DFT results

At the r²SCAN ΔSCF on r²SCAN+rVV10 geometries level, a surface Hf atom (bonded to 6 O and H, and to C of the adsorbate; 1.8 Å below the adsorbate-free surface's top heavy atom) beside intact adsorbed AlHMe2 on hydroxylated monoclinic HfO$_2$($\bar{1}$11) surface (2.3 terminal OH/nm², 2.3 bridging OH/nm²) (adsorption density 0.76 nm⁻²) (remark: its lab check passed, but had no case like this; its calibration, in a metal, may not carry over; a bond of the surface opens; less sure for a transition metal in a compound) shows an E$_B$(Hf 4f7/2) (adsorbate-free surface E$_{vac}$ = 0, calibrated to one experimental line) of 21.42 eV.